[DFT-PBEsol] PtGaGe (F-43m) (remark: without LO-TO splitting): highest zone-center phonon frequency = 165 cm-1
[MS-B86bl] ordered Mg0.5Zn0.5S0.75Te0.25 (No. 156), V_Mg^0 (next to 1 S and 3 Te), 32-atom cell, μ_i = μ_i(pure element) (remark: doubtful: it includes the strain energy of another functional's geometry): formation energy = 2.15 eV
[r²SCAN+SOC] LiMgLa2Rh2Si4 (No. 21): volume = 18.4 Å³/atom
[HSE06+D3(BJ)] ordered Hf0.5Zr0.5SeTe (No. 6), ultrathin sheet, 2 layers thick: calculated band gap = 0.25 eV
[DFT-HSE06] MgScPdNi (No. 216), Sc_Mg^0, supercell of 32 atoms: density of states within about 0.4 eV of the Fermi level = 0.499 states/eV per atom
[DFT-HSE06] ordered Pb2SnMgTe1.5S2.5 (No. 1): energy of mixing from Pb2SnMgTe4 and Pb2SnMgS4 in the C2/m structure = 41.58 meV/atom
[DFT-HSE06] Ca2ScPt4Si3 (No. 21), O_i^0, 30-atom cell, μ_i = μ_i(pure element) (remark: doubtful: it includes the strain energy of another functional's geometry): formation energy = -2.96 eV
[DFT (LDA)] W2N3 (ditungsten trinitride), S_N (3-fold site) in a sheet, substituted fraction x = 1/21: density of states within about 0.4 eV of the Fermi level = 0.348 states/eV per atom